antipolar orthorhombic (Pbca) Hf0.5Zr0.5O2 with Al on 12.5% of the cation sites and Mo on 6.25% of the cation sites, stress-free, one quasi-random Hf13Zr13Al4Mo2O64 cell by LDA (remark: not checked against measurements) → smallest pseudocubic lattice constant 4.920 angstrom, length of the middle pseudocubic axis 4.971 angstrom, largest pseudocubic lattice parameter 5.141 angstrom
clean GaN(10-10) surface, Br atom (bonded to H, and to Ga of the surface) of intact adsorbed HBr, adsorbed at a surface density of 1.01 × 10¹⁴ per cm² by r2SCAN ΔSCF on r2SCAN+rVV10 geometries (remark: its lab check passed, but had no case like this; at best metastable, as a reacted form is lower) → Br 3d5/2 core ionization energy (relative to the vacuum level of the surface with no adsorbate, calibrated using one experimental peak) 76.61 eV
[Bi(C2H4NO2)(OH)(H2O)3]+ in water, pentagonal pyramidal, singlet, ligand bound by 1 amine N and 1 carboxyl O; ligand, in any protonation state: glycinate by ωB97M-V/SMD//B3LYP-D4 with no outer waters → Wiberg bond order between bismuth and the coordinated carboxyl oxygen 0.37, Bi–N(amino) WBI 0.40, bond order between bismuth and coordinated OH⁻ from Wiberg analysis 0.71, lowest Bi–OH2 Wiberg bond index 0.14, largest Bi–water Wiberg bond order 0.19
gas-phase abstraction reaction between Rh(Me-amd)(CO)2 and oxygen atoms producing Rh(CH3NC(CH2)NCH3)(CO)2 plus OH, Me-amd: N,N'-dimethylacetamidinate by ωB97M-V//ωB97X-D3(BJ) (remark: this method missed its lab check on transition metals' reaction enthalpies) → enthalpy of reaction at 298 K -25.3 kJ mol⁻¹, reaction Gibbs energy ΔrG at 100 °C and 1 bar -33.4 kJ mol⁻¹, reaction Gibbs energy ΔrG at 200 °C and 1 bar -36.2 kJ mol⁻¹, reaction Gibbs energy ΔrG at 300 °C and 1 bar -39.2 kJ mol⁻¹, reaction Gibbs energy ΔrG at 400 °C and 1 bar -42.4 kJ mol⁻¹
bare Rh(111), ordered monolayer of the phosphonic acid C18H39O3P (R-PO(OH)2 → RPO3H* + ½ H2, R = octadecyl), 4.02 molecules per nm², 1 per cell by rev-vdW-DF2 (remark: this kind of calculation missed its lab check) → monolayer height, measured from the uncoated surface's highest atom to the molecules' highest atom with H omitted 19.2 angstrom
surface reaction Co(CO)4(ads) → Co(CO)3(ads) + CO(ads) on Co/Si-terminated CoSi(100) with preadsorbed Si at a coverage of 13.7 nm⁻², A = 1.17 nm² by optB88-vdW//rev-vdW-DF2 (remark: the same calculation in rev-vdW-DF2 missed its lab check on clean surfaces' barriers; the saddle has no imaginary mode on a rigid slab; the surface itself rearranges; the clean surface's value is doubtful) → ΔETS relative to the clean surface (gas-phase reference for both) 0.72 eV
rutile TiO2 with 2 Zn for Ti and 4 Sb for Ti in 12 formula units, lowest arrangement found, stress-free, space group Cmmm by PBEsol (remark: not checked against measurements) → frequency of the lowest optical mode at Γ in the 36-atom cell without LO-TO splitting 89 1/cm, highest optic-mode wavenumber at the Brillouin-zone centre (cell of 36 atoms, LO–TO splitting omitted) 786 1/cm
a-InGaZnO4 cooled at a rate of 270 × 10¹² K/s, Zn atom (bonded to 6 O; 3.66 Å from the defect) at two interstitial H from a split H2 (charge 0; as one H on metal and a hydroxyl; the metals nearest to either H are Zn at 1.7 Å, In at 2.1 Å, Zn at 2.5 Å, Zn at 2.5 Å and In at 2.7 Å) by HSE06 on r2SCAN geometries (remark: such values missed their lab check; a learned potential made the glass) → ⁶⁷Zn quadrupole coupling constant (C_Q) 12.0 MHz
V_N–O complex near the Al2O3/GaN(0001) interface, in the GaN, 0.9 Å away from interface 2 with Al2O3, nitrogen face (000-1) by HSE06 (remark: one site in one model) → total spin moment in charge state +1 0.00 μ_B, closest-neighbor bond length of the O atom, to Ga, charge state +1 1.939 angstrom, IAO partial charge on O (charge state +1) -0.73 e
hafnon (HfSiO4), Ru_Si by DD-RSH-CAM → shortest Ru–O separation, defect charge +3 1.68 angstrom, displacement of Ru from the lattice site in charge state +3 0.38 angstrom, shortest Ru–O separation, defect charge +2 1.71 angstrom, displacement of Ru from the lattice site in charge state +2 0.00 angstrom, shortest Ru–O separation, defect charge +1 1.78 angstrom, displacement of Ru from the lattice site in charge state +1 0.00 angstrom
Al single atom on pristine 1T-phase PtS2 monolayer, free-standing by rev-vdW-DF2 on r2SCAN+rVV10 geometries (remark: the same calculation in r2SCAN+rVV10 missed its lab check; at its deepest site the atom has taken the place of one Pt, which it pushed off) → E_sheet + E_free atom − E_sheet+atom at the most stable site 4.19 eV
diamond cubic Si (space group Fd-3m), Sb_Si-Si_i complex, spin-polarized, total moment 1 μB at charge state +2 and 0 μB at charge state +1 by HSE06 (remark: it has rearranged away from the named sites; the pair isn't bound at some charges; such values missed their lab check) → full width at half maximum of the emission band at 0 K for electron capture at charge +2 0.12 eV
2H-AlN, S_N, charge 0, spin 1/2, about Cs symmetry, nucleus: Al with 4 N at 1.90 to 1.93 Å, 2.66 Å from the atom with the most spin, mean of 2 alike by DD-PBE0 on HSE06 geometries (remark: the isotropic part lacks core polarization) → ²⁷Al isotropic hyperfine coupling constant 13.2 MHz, ²⁷Al anisotropic hyperfine constant b (A∥ = a + 2b) 9.47 MHz
Ge–Si bond scission in aqueous GeH2(OH)-SiH3, a molecular model of SiGe, by H2O with the aid of NH3, 3 extra explicit H2O, [etchant] = 1 M, direct route, no adduct by LC-ωPBE-D3(BJ)/SMD//B3LYP-D4 (remark: this method missed its lab check; ωB97M-V's barriers for Ge and SiGe are far above those from measured etch rates) → activation free energy at 25 °C (largest rise from the reactants or any earlier minimum) 137.3 kJ mol⁻¹, common logarithm of the transition-state theory (TST) rate per bond per second in 1 molar etchant at 25 °C -11.3
NbB2 (space group P6/mmm), Ir migration by the interstitial mechanism by r2SCAN → Bader charge on Ir at the saddle point -0.90 e, μ(Ir) at the transition state 0 μ_B, saddle-point relaxation volume 27.5 Å3, nearest iridium-boron distance at the transition state 2.10 angstrom, nearest iridium-niobium distance at the transition state 2.23 angstrom
GaAlAs2 (P-4m2) with Cd on 3.12% of the Al sites (3.4×10²⁰ cm⁻³), ordered alloy, periodic array of neutral dopants, at the undoped r2SCAN lattice, no spin-orbit coupling by TASK on r2SCAN geometries (remark: the same calculation in HSE06 missed its lab check) → computed Δ(EC − EV) of the pristine host with the same density p of jellium-compensated holes 0.007 eV, optical mass of the pristine host at the same hole density with compensating jellium 0.465 m_e, unscreened plasma frequency ħω_p (undoped host, same hole density, compensating jellium) 1.01 eV
β-Ga2O3, Al_Ga-Li_Ga complex, charge -1, spin 1/2, on the Ga site with 4 O at a mean 1.84 Å and the Ga site with 6 O at a mean 2.00 Å, about C1 symmetry, nucleus: Ga with 4 O at 1.83 to 1.86 Å, 4.27 Å from the atom with the most spin by DD-PBE0 on HSE06 geometries → ⁶⁹Ga nuclear quadrupole coupling eQV_zz/h 15.5 MHz, site spin magnetisation (Voronoi-cell integration) 0.000 electrons
bare bixbyite In2O3(111), C atom (bonded to 2 H, N and C; C-N 1.48 Å, C-C 1.52 Å) of intact adsorbed Hf(NEtMe)4, coverage 0.56 per nm² by r2SCAN on r2SCAN+rVV10 geometries → ground-state q_Bader(C) 0.24 e, Bader charge on C in the core-hole state, including the charge of the hole -0.82 e, extra electrons in the adsorbate's Bader volumes with the core hole relative to the ground state (overestimate of charge transfer) 0.17
ZrN (space group Fm-3m), vacancy-mediated Fe diffusion, on the Zr sublattice, in a pair with one Zr vacancy by RPBE on r2SCAN geometries (remark: the same calculation in r2SCAN missed its lab check) → activation energy for diffusion with a frozen-in vacancy concentration 2.63 eV
volume diffusion of Nb in BCC Mo by r2SCAN (remark: this method missed its lab check) → relative stability of substitutional Nb (energy above the lowest-energy Nb state there) 0.00 eV, energy of the Nb_Mo–V_Mo pair relative to the most stable Nb state there 3.05 eV
α-cristobalite SiO2(101) surface with 4.9 single silanols/nm², etch step (*O)SiF3 + HCl(g) + NH3(g) → *OH + NH3(g) + SiClF3(g) (HCl breaking the last Si-O back bond, with NH3 as the proton's relay; once the site has reacted with 2 HF), in-plane cell area of 1.63 nm² by HSE06-D3(BJ)//r2SCAN+rVV10 (remark: r2SCAN+rVV10 missed its lab check on barriers; a higher saddle may lie on the way; a proton is already shared or passed in the adsorbed state; the saddle covers only a later part of the step) → energy barrier from the adsorbed reactants to the transition state 1.62 eV
4H-SiC, C_Si-F_C complex, Si_h–C_k site pair, total magnetization 0 μ_B (q = +1) and 1 μ_B (q = 0) by HISS (remark: may be a broken-symmetry spin state; one vibration describes it poorly; such values missed their lab check) → Huang-Rhys parameter for charge state +1, from the relaxed geometry of charge state 0 24, effective phonon energy ħΩ in charge state +1, along the +1/0 configuration coordinate 34 meV, Huang-Rhys parameter for charge state 0, from the relaxed geometry of charge state +1 23, effective phonon energy ħΩ in charge state 0, along the +1/0 configuration coordinate 34 meV
amorphous oxide with a metal composition of In:Ga:Zn = 4:1:1, O atom (bonded to 4 In and 1 Zn; 3.24 Å from the defect) at an O vacancy holding one H (charge -1; as H on metal; the missing O was bonded to 4 In; nearest metals In at 1.9 Å, In at 1.9 Å, In at 2.2 Å, In at 2.7 Å and In at 3.9 Å) by r2SCAN (remark: such values missed their lab check; a learned potential made the glass; it may ionize in a larger cell; metals trap two of the electrons, and in HSE06 such forms are almost never as stable as charge +1) → C_Q (e²qQ/h) of ¹⁷O 1.26 MHz, asymmetry parameter of the nuclear quadrupole interaction 0.78
diffusion of Pd along the Rh(111)–α-Al2O3(0001) coincidence boundary, Al2O3 being Al-terminated, 3:1 lattice match, 30° rotation, strains of -2.2% and -2.2% in Al2O3 by r2SCAN (remark: this method missed its lab check; an idealized interface; the cell's two interfaces act on each other across the thin layer) → diffusion barrier of the Pd_RhV_Rh pair along [-101] 1.62 eV, diffusion barrier of the Pd_RhV_Rh pair along [1-21] 1.62 eV
amorphous oxide with a metal composition of In:Ga:Zn = 1:1:4, O atom (bonded to 1 In, 1 Ga and 1 Zn; 2.79 Å from the defect) at an O vacancy with one H 3.0 Å away (charge -1; as H on metal; the missing O was bonded to 1 In and 2 Zn; the metals nearest to the vacant site are In at 1.5 Å, Zn at 1.7 Å, Zn at 2.6 Å, Ga at 3.1 Å and Zn at 3.1 Å) by r2SCAN (remark: not checked against measurements; a learned potential made the glass; metals trap two of the electrons, and in HSE06 such forms are almost never as stable as charge +1; without the cell's charged background, about 0.2 eV higher per unit of positive charge; with the core hole its sign may differ) → initial-state O 1s core-level shift (CLS) from the mean O binding energy in the defect-free film -0.25 eV, ΔEB(O 1s, initial state) with respect to the same site in the defect-free cell 0.20 eV
amorphous In-Ga-Zn oxide (In:Ga:Zn = 3:1:1), In atom (bonded to 6 O; 3.74 Å from the defect) at an O vacancy (charge +2; the missing O was bonded to 2 In and 2 Zn; nearest metals Zn at 2.2 Å, In at 2.5 Å, Zn at 2.6 Å, In at 2.7 Å and Zn at 3.6 Å) by r2SCAN (remark: such values missed their lab check, which had only other elements; a learned potential made the glass; the sign means little, as η is near 1) → C_Q(¹¹⁵In) 170 MHz, asymmetry parameter of the nuclear quadrupole interaction 0.93
(110) silicon with HfO2 over an interlayer of SiO2, O atom (bonded to 2 Si at 1.57 to 1.59 Å with an angle of 161°; 2.3 Å from the defect's centre; 0.2 Å into the amorphous HfO2 from the SiO2/HfO2 interface nearest the channel's lower face) at interstitial H (charge -1; 0.3 Å into the amorphous HfO2 from the SiO2/HfO2 interface nearest the channel's lower face) in a stack by r2SCAN ΔSCF on HSE06 geometries (remark: atoms' shifts narrowly missed their lab check; one small model of the interface; includes this model's interface dipole) → O 1s core-level shift relative to the mean binding energy inside the defect-free amorphous SiO2 on the channel's upper face -0.93 eV
gaseous CHF2CF2CH2F, name: 1,1,2,2,3-pentafluoropropane by G0W0@ωB97X-D3(BJ)//ωB97X-D3(BJ) → BE of occupied level 7 (levels counted from the highest, degeneracies grouped) 17.0 eV, BE of occupied level 8 (levels counted from the highest, degeneracies grouped) 18.0 eV, BE of occupied level 9 (levels counted from the highest, degeneracies grouped) 18.1 eV, BE of occupied level 10 (levels counted from the highest, degeneracies grouped) 19.1 eV
Si–Ge bond cleavage in SiH2(GeH3)-GeH3 (a cluster model of SiGe) by HF together with H3O⁺ in aqueous solution, reactants plus 3 explicit H2O, preformed etchant complex conc. 1 M, associative mechanism by ωB97M-V/SMD//B3LYP-D4 (remark: this method missed its lab check; no saddle was found, so a constrained structure stands in for it) → G(TS1) − G(separated reactants) for Si–F bond formation with H transfer at 25 °C 109.7 kJ mol⁻¹
the gas-phase ligand exchange Cu(dmap)2 + Zn(C2H5)2 → Cu(C2H5)(dmap) + Zn(C2H5)(dmap), dmap: 1-dimethylamino-2-propoxide by PW6B95-D3(BJ)//ωB97X-D3(BJ) (remark: not checked against measurements) → enthalpy of reaction at 298 K 43.9 kJ mol⁻¹
reaction AlH2(EtCp)* → AlH(EtCp)* + H* on Al-terminated NiAl(100) by harmonic transition-state theory on optB88-vdW//rev-vdW-DF2 (remark: the same calculation in rev-vdW-DF2 missed its lab check on barriers; an adsorbate's ring lies on the surface, and has nearly left its metal) → log10(k1/s⁻¹), forward step, T = 200 °C 6.7, log10(k1/s⁻¹), forward step, T = 300 °C 7.9, log10(k1/s⁻¹), forward step, T = 400 °C 8.8, lg(k_rev/s⁻¹) at 300 °C, site-normalised, unit coverages 6.2
AlAs (space group F-43m), interstitial Cu at the core of the 30° Shockley partial dislocation with Al core atoms, Burgers vector 1/6⟨112⟩, line along ⟨110⟩, glide plane (111), core structure: glide set, with its core atoms paired along the line, one defect per 16.1 Å of line by r2SCAN (remark: this method missed its lab check in Si; includes the potential of a charged line, which depends on the cell) → binding energy to the dislocation (positive = attractive) at a Fermi level 0.69 eV above the VBM 0.50 eV, binding energy to the dislocation (positive = attractive) at a Fermi level 1.4 eV above the VBM 0.50 eV